Calculated properties

With r2SCAN+rVV10, we obtain for the band of the O-H stretch of hydrogen-bonded OH bonded to Si (one mode per cell) at the reacting site after the step O-SiMe3* + ZrCl4 → O-ZrCl3* + SiMe3Cl (earlier: SiMe3(NMe2) binds at O-H and loses NMe2 as HNMe2) on α-cristobalite SiO2(101) with 4.9 single silanols per nm² (1.6 nm² cell) (remark: such values missed their lab check in r2SCAN+rVV10; the product may have lower forms) a harmonic wavenumber of 3623 cm-1 and a harmonic wavenumber with D in place of H of 2640 cm-1.